Calculated properties

Si(111) surface with each topmost Si atom bonded to one F atom, etch step (*Si)3SiF + H2O(g) → (*Si)3Si(OH) + HF(g) (H2O replacing F), 1.15 nm² cell; RPBE//r2SCAN+rVV10 (remark: r2SCAN+rVV10 missed its lab check on barriers); activation energy from the adsorbed state 0.93 eV; TS energy relative to isolated reactants 1.19 eV; reverse barrier from the adsorbed products 0.67 eV; overall energy barrier (largest increase from any state to a subsequent one, including desorption) 1.19 eV
amorphous SiO2 with 4.1 OH per 100 Å² of surface, reaction O-H* + Ru(PhEt)(Et-chd) → O-Ru(PhEt)(Et-chd·H)* (Ru(PhEt)(Et-chd) = (1-ethyl-1,4-cyclohexadiene)(ethylbenzene)ruthenium), 1.45 nm² cell; rev-vdW-DF2//r2SCAN+rVV10 (remark: r2SCAN+rVV10 missed its lab check on barriers; a higher saddle may lie on the way; a lower path may exist; an approximate top, which may be no true saddle; one patch of a glass that a learned potential made; the adsorbed and transition states count from slightly different forms of the surface; the slab has a lower form); activation barrier from the adsorbed state 0.49 eV